{"compound": "SrBi2Al2O7", "space_group": "R32", "system": "Si_Al defect, 1 out of 8", "method": "DFT-PBEsol", "substitution energy [eV]": 0.79}
{"compound": "Sr2Ru3O8", "space_group": "C2/m", "system": "neutral V_Ru defect (site 2 of 2), 26 atoms per supercell", "method": "r²SCAN+rVV10", "remark": "doubtful", "density of states within about 0.4 eV of the Fermi energy [states/eV per atom]": 0.223, "spin polarization near the Fermi level [%]": -31.04, "total magnetic moment per cell [μB]": 7.987, "largest local spin magnetic moment μ_spin [μB]": 1.476}
{"compound": "(100) LaCuO3 surface", "space_group": "Pbcm", "system": "8.0 Å thick layer", "method": "DFT-HSE06", "average nearest-neighbour interatomic distance [angstrom]": 1.921, "film thickness measured between the outermost atomic centers [angstrom]": 5.925, "shortest interatomic distance [angstrom]": 1.792}
{"compound": "(10-10) PbSe surface", "space_group": "P6_3/mmc", "system": "14.6 Å thick layer", "method": "DFT-HSE06", "E_vac − E_VBM [eV]": 4.86}
{"compound": "(001) FrVTe2 surface", "space_group": "C2/c", "system": "8.5 Å thick layer", "method": "DFT-HSE06", "E_vac − E_VBM [eV]": 4.86}
{"compound": "RuIn2", "space_group": "P4/mmm", "method": "DFT-r2SCAN", "average volume per atom [Å³ per atom]": 21.1}
{"compound": "Sc3AlO6", "space_group": "R-3", "method": "DFT (LDA)", "theoretical largest Eg near the Fermi energy [eV]": 4.341, "theoretical electronic gap between occupied and empty levels [eV]": 4.341}
{"compound": "Sr2PtI", "system": "(010)-oriented film, thickness: approx. 9 Å, indexing: ordered cell, substitution: Br for outermost I", "method": "DFT-PBEsol", "work function [eV]": 2.45}
{"compound": "Ti2Ni", "space_group": "Fd-3m", "method": "N12", "remark": "doubtful: it includes the strain energy of another functional's geometry", "formation energy [eV atom⁻¹]": -0.24, "experiment": "formation enthalpy -0.289 eV/atom (298 K)"}
{"compound": "Au4InSn2Sb", "space_group": "Pmm2", "method": "DFT-HSE06", "remark": "doubtful: the cell and its end members may not have kept one structure", "ΔH_mix relative to Au4In3Sb (Pmm2) and Au4Sn3Sb (Pmm2) [meV per atom]": 0.340}
{"compound": "(110) RuPt4Pd surface", "space_group": "P4/mmm", "system": "7.7 Å thick layer", "method": "DFT-r2SCAN", "surface energy γ [J m-2]": 2.20}
{"compound": "ordered MnCl0.5I2.5", "space_group": "Amm2", "method": "r²SCAN+rVV10", "net spin moment [Bohr magnetons per atom]": 1.00}